DFT results

RuCo3 in P-6m2 by rVV10 → μ_orb of the most magnetic element 0.083 Bohr magnetons